Compound & Symmetry & Functional & Bulk modulus [GPa] \\
\hline
Cd2P2Se6 & No. 148 & r2SCAN+rVV10 & 28 \\